HSE06 predicts that interstitial Si in 3C-SiC (F-43m) (3C polytype, charge +3, spin 1/2, about C3v symmetry, nucleus: C with 4 Si at 1.82 to 1.90 Å, 3.65 Å from the atom with the most spin, mean of 3 alike) (remark: the cell is far too small for this state) has a ¹³C hyperfine A-tensor eigenvalue closest to zero of 30.4 MHz, a principal ¹³C hyperfine coupling constant of intermediate magnitude of 30.4 MHz, a largest-magnitude principal value of the ¹³C hyperfine tensor of 30.6 MHz and a core-polarization correction to the ¹³C Fermi-contact hyperfine coupling of 0.85 MHz.